NbPt₂ [Fd3̄m, #227], at the lattice parameters of NbCo₂ | SCAN | electronic DOS in a window of about ±0.2 eV centered on the Fermi energy 0.663 states/eV per atom
Al₅Co₄Si₃ [P4̄3m, #215] | GAM | heat of formation -0.03 eV atom⁻¹